Simulation summary

Q: What does LDA on r2SCAN+rVV10 geometries give for a free-standing (-111) film of 6 cation layers cut from monoclinic (P21/c) Hf0.5Zr0.5O2 (Hf and Zr in alternate planes, bare, doped with 1 Sr for Hf and 1 O vacancy per 44 Å² cell, dopants in the middle layers) (remark: not checked against measurements)?
A: The dopant formation energy with rock-salt SrO as source and monoclinic HfO2 as sink is 1.577 eV per Sr and the absolute change on doping in the vacuum-level difference between the two faces is 0.09 eV.